First-principles data

Crystal & Space group & Theory & Remark & Energy of mixing ΔE$_{mix}$ (reference states: Zn$_2$Cd$_3$SeTe$_4$ and Zn$_2$Cd$_3$STe$_4$, both in space group Cm) [meV atom⁻¹] \\
\hline
triclinic Cd6 S1 Se1 Te8 Zn4 & P1 & r2SCAN & doubtful: it includes the strain energy of another functional's geometry & 0.171 \\